First-principles data

Co diffusion in bulk hcp Ru by DFT (r2SCAN) (remark: this method missed its lab check) -> E$_m$ of the substitutional Co–Ru vacancy pair 2.04 eV